DFT results

- tetragonal Li6Ba2Au (No. 99), compare: mixture: DFT-LDA volume in LDA 25.70 Å³ per atom, formation energy in LDA -0.140 eV per atom